First-principles data

When neutral N on the C site in Ti2ZrCN2 (I4mm) (periodic cell with 30 atoms) is calculated with r²SCAN, the average outward displacement of the defect's nearest neighbors is 0.013 Å and the maximum atomic displacement in the host lattice is 0.032 Å.
When a neutral P-site vacancy in InP (periodic cell with 32 atoms) is calculated with PBEsol, the average outward displacement of the defect's nearest neighbors is -0.248 Å and the maximum atomic displacement in the host lattice is 0.248 Å.
We ran PBE on neutral Ge on the Si site in GeSiO4 (Cmmm) (periodic cell with 48 atoms) and found that its average outward displacement of the defect's nearest neighbors is 0.077 Å and its maximum atomic displacement in the host lattice is 0.085 Å.
When neutral Al on the In site (6-fold site) in ScIn2AlO6 (Cm) (periodic cell with 30 atoms) is calculated with PBE, the average outward displacement of the defect's nearest neighbors is -0.114 Å and the maximum atomic displacement in the host lattice is 0.397 Å.
We ran PBE on a neutral Si vacancy (site 3 of 4) in TiNbSi4 (Amm2) (30-atom cell) and found that its average outward displacement of the defect's nearest neighbors is -0.034 Å and its maximum atomic displacement in the host lattice is 0.165 Å.
We ran PBE on a neutral Sc-site vacancy in ScGaAl2O6 (R3) (periodic cell with 40 atoms) and found that its average outward displacement of the defect's nearest neighbors is 0.119 Å and its maximum atomic displacement in the host lattice is 0.249 Å.
When a neutral P-site vacancy (site 2 of 5) in Al6P5As (P3m1) (periodic cell with 48 atoms) is calculated with PBEsol, the average outward displacement of the defect's nearest neighbors is -0.204 Å and the maximum atomic displacement in the host lattice is 0.557 Å.
We ran PBEsol on a neutral Zn-on-Te antisite (site 3 of 3) in Zn5S2Te3 (Cm) (30-atom cell) and found that its average outward displacement of the defect's nearest neighbors is -0.169 Å and its maximum atomic displacement in the host lattice is 0.815 Å.
When a neutral Cd-site vacancy (site 5 of 6) in Cd6SSe5 (Cm) (periodic cell with 24 atoms) is calculated with PBE, the average outward displacement of the defect's nearest neighbors is -0.084 Å and the maximum atomic displacement in the host lattice is 0.103 Å.
When neutral In on the Sc site (site 1 of 2) in Sc2YInAl2N6 (P1) (periodic cell with 36 atoms) is calculated with PBE, the average outward displacement of the defect's nearest neighbors is 0.070 Å and the maximum atomic displacement in the host lattice is 0.134 Å.
We ran PBE on a neutral O vacancy (site 1 of 2) in GaAlO3 (R32) (40-atom cell) and found that its average outward displacement of the defect's nearest neighbors is -0.014 Å and its maximum atomic displacement in the host lattice is 0.143 Å.
When a neutral Ga-site vacancy in LiRuGa4 (P4/mmm) (periodic cell with 24 atoms) is calculated with PBE, the average outward displacement of the defect's nearest neighbors is -0.200 Å and the maximum atomic displacement in the host lattice is 1.302 Å.
We ran r²SCAN+D3(BJ) on a neutral Se-on-S antisite in W2SSe3 (P-1) (24-atom cell) and found that its average outward displacement of the defect's nearest neighbors is 0.026 Å and its maximum atomic displacement in the host lattice is 0.037 Å.
We ran r²SCAN on a neutral Sb-site vacancy in PbSb2O6 (P-31m) (periodic cell with 27 atoms) and found that its average outward displacement of the defect's nearest neighbors is 0.238 Å and its maximum atomic displacement in the host lattice is 0.307 Å.
We ran PBE on a neutral Li-site vacancy in ferroelectric LiNbO3 (periodic cell with 40 atoms) and found that its average outward displacement of the defect's nearest neighbors is 0.115 Å and its maximum atomic displacement in the host lattice is 0.151 Å.
We ran PBEsol on neutral Te on the Hg site (site 3 of 6) in Hg6STe5 (P3m1) (periodic cell with 36 atoms) and found that its average outward displacement of the defect's nearest neighbors is 0.041 Å and its maximum atomic displacement in the host lattice is 0.243 Å.
We ran PBE on a neutral In-site vacancy in ScInN2 (R-3m) (periodic cell with 32 atoms) and found that its average outward displacement of the defect's nearest neighbors is 0.118 Å and its maximum atomic displacement in the host lattice is 0.136 Å.
We ran PBEsol on neutral Ge on the Si site (next to 1 Ge and 3 Sn) in Si4Ge3Sn (P3m1) (periodic cell with 32 atoms) and found that its average outward displacement of the defect's nearest neighbors is 0.032 Å and its maximum atomic displacement in the host lattice is 0.041 Å.
When a neutral S vacancy (site 4 of 4) in SnSSe (P3m1) (36-atom cell) is calculated with PBE+D3(BJ), the average outward displacement of the defect's nearest neighbors is 0.074 Å and the maximum atomic displacement in the host lattice is 0.627 Å.
When a neutral O vacancy (site 2 of 4) in CdZn5O6 (R3) (24-atom cell) is calculated with PBEsol, the average outward displacement of the defect's nearest neighbors is -0.189 Å and the maximum atomic displacement in the host lattice is 0.453 Å.
We ran PBE on a neutral N vacancy (site 2 of 3) in Nb8CN7 (P-3m1) (32-atom cell) and found that its average outward displacement of the defect's nearest neighbors is 0.004 Å and its maximum atomic displacement in the host lattice is 0.050 Å.
When a neutral O-site vacancy (next to 3 Sn) in Sn3SiO8 (R-3) (periodic cell with 24 atoms) is calculated with PBE, the average outward displacement of the defect's nearest neighbors is -0.072 Å and the maximum atomic displacement in the host lattice is 0.240 Å.
We ran r²SCAN on a neutral Nb-site vacancy in NbO (Pm-3m) (periodic cell with 24 atoms) and found that its average outward displacement of the defect's nearest neighbors is 0.029 Å and its maximum atomic displacement in the host lattice is 0.074 Å.
When a neutral Ge vacancy (site 1 of 7) in SnGe7 (P3m1) (32-atom cell) is calculated with PBEsol, the average outward displacement of the defect's nearest neighbors is -0.312 Å and the maximum atomic displacement in the host lattice is 0.393 Å.
When a neutral Si-site vacancy (site 2 of 3) in Pt4GeSi3 (Pmc2_1) (periodic cell with 32 atoms) is calculated with PBEsol, the average outward displacement of the defect's nearest neighbors is 0.003 Å and the maximum atomic displacement in the host lattice is 0.119 Å.
When neutral Pt on the Ge site in Pt2GeSi (P4mm) (periodic cell with 32 atoms) is calculated with PBEsol, the average outward displacement of the defect's nearest neighbors is 0.116 Å and the maximum atomic displacement in the host lattice is 0.238 Å.
We ran r²SCAN on a neutral O-site vacancy (site 3 of 3) in Ge3SiO8 (Immm) (periodic cell with 36 atoms) and found that its average outward displacement of the defect's nearest neighbors is -0.081 Å and its maximum atomic displacement in the host lattice is 0.103 Å.
We ran PBE on a neutral O-site vacancy (site 1 of 2) in Sc2InGaO6 (R3) (periodic cell with 40 atoms) and found that its average outward displacement of the defect's nearest neighbors is -0.056 Å and its maximum atomic displacement in the host lattice is 0.589 Å.
We ran PBEsol on a neutral Zn-site vacancy (site 3 of 4) in CdZn4Te5 (Cm) (periodic cell with 30 atoms) and found that its average outward displacement of the defect's nearest neighbors is -0.166 Å and its maximum atomic displacement in the host lattice is 0.215 Å.
When a neutral Cu-site vacancy in Ti2CuAl (Pmmm) (periodic cell with 32 atoms) is calculated with PBEsol, the average outward displacement of the defect's nearest neighbors is 0.026 Å and the maximum atomic displacement in the host lattice is 0.125 Å.
When a neutral Al-site vacancy (6-fold site) in Sc2InAl2N5 (Cm) (periodic cell with 30 atoms) is calculated with PBE, the average outward displacement of the defect's nearest neighbors is 0.222 Å and the maximum atomic displacement in the host lattice is 0.574 Å.
We ran PBE on a neutral Ni vacancy in ilmenite NiTiO3 (R-3) (40-atom cell) and found that its average outward displacement of the defect's nearest neighbors is 0.123 Å and its maximum atomic displacement in the host lattice is 0.173 Å.